DFT results

Within DFT-r2SCAN, a Zn atom (bonded to 4 O; 3.40 Å from the defect) at an O vacancy (charge +2; the missing O was bonded to 2 Ga and 1 Zn; nearest metals Ga at 1.9 Å, Zn at 2.0 Å, Ga at 2.7 Å, Ga at 3.3 Å and Zn at 3.4 Å) in amorphous Ga-Zn oxide (Ga:Zn = 1:1) (remark: not checked against measurements; a learned potential made the glass; without the cell's charged background, about 0.2 eV higher per unit of positive charge; with the core hole its sign may differ) is found to have a ΔE_B(Zn 1s, initial state) with respect to the pristine-film Zn average of 0.64 eV and an initial-state ΔBE(Zn 1s) vs. the same atom without the defect of 0.03 eV.